Simulation summary

* CrI2 [Cmc21]: DFT (r2SCAN) computed bandgap energy 0.65 eV